Computed values

Compound  Space group  System  Functional  Remark  Result
AlIr  #221  Al randomly substituted for Ir, 2.8 defects per 100 lattice sites, i.e. 6% of the Ir sublattice  DFT (PBEsol)  -  typical nearest-neighbor distance d(Ir–Ir) 2.98 Å; typical nearest-neighbor distance from Ir to Al 2.58 Å; typical nearest-neighbor distance d(Al–Al) 2.94 Å
IrSi (iridium monosilicide)  #62  Si randomly substituted for Ir, 12.0 defects per 100 lattice sites, i.e. 24% of the Ir sublattice  DFT (PBEsol)  a cell changed shape, which a film might not allow  typical nearest-neighbor distance d(Ir–Ir) 2.84 Å; typical nearest-neighbor distance from Ir to Si 2.37 Å; typical nearest-neighbor distance d(Si–Si) 2.49 Å
Ir20Al80 as a non-crystalline solid  -  structure obtained by quenching the liquid  DFT (PBEsol)  a learned potential made the glass  typical d_NN(Ir–Ir) 3.38 Å; typical distance from Ir to its nearest Al neighbor 2.47 Å; typical d_NN(Al–Al) 2.65 Å